{"compound": "Ni2 O6 Te1 Tl2", "space_group": "No. 12", "method": "r²SCAN+U", "Ni spin moment magnitude (with SOC) [Bohr magnetons]": 1.69}
{"compound": "Mn1 Se2 Tl1", "space_group": "No. 166", "method": "r2SCAN meta-GGA", "Mn spin moment magnitude (with SOC) [Bohr magnetons]": 4.05, "net spin moment with SOC [μB per formula unit]": 4.05}
{"compound": "Ir1 Ni15 Zn4", "space_group": "No. 123", "method": "r2SCAN meta-GGA", "Ir spin moment magnitude (with SOC) [Bohr magnetons]": 0.67, "net spin moment with SOC [μB per formula unit]": 7.93}
{"compound": "Al3 Cu2 Fe1 Hf2 Zr1", "space_group": "No. 38", "method": "r2SCAN meta-GGA", "Fe spin moment magnitude (with SOC) [Bohr magnetons]": 1.62}